First-principles data

compound, case, functional, remark, "log10 of the defect's diffusivity in cm²/s (charge +2, at 100 °C)", "log10 of the defect's diffusivity in cm²/s (charge +2, at 200 °C)", "log10 of the defect's diffusivity in cm²/s (charge +2, at 300 °C)", "log10 of the defect's diffusivity in cm²/s (charge +2, at 400 °C)"
vacant O site in low-density amorphous InGaZnO4 (mass density 5.24 g/cm³), "168-atom supercell, sample 1", DD-PBE0 + transition-state theory with r²SCAN prefactors, a learned potential made the glass; not checked against measurements; corrected for the glass's own relaxation, -20.7, -16.7, -14.2, -12.4